Computed values

formula  symmetry  system  theory  mean atomic volume [Å3/atom]
Zr3N2O3  Cmc2_1, no. 36  -2% biaxial strain in the (100) plane  PBEsol  13.9
GeSi2O6  C2, no. 5  +2% biaxial strain in the (001) plane  rigid-ion Morse (force field)  14.3
Ru3Ni  P-6m2, no. 187  +1% biaxial strain in the (0001) plane  WC  13.0
YAl3InN5  Imm2, no. 44  -  SCAN  10.4